Simulation summary

Calculations on orthorhombic Li2VSe2 [I222, orthorhombic] with r2SCAN meta-GGA (remark: doubtful: it includes the strain energy of another functional's geometry) yield an energy per atom referenced to the P-4m2-ordered phase with 67% unlike pairs of 4.457 meV per atom.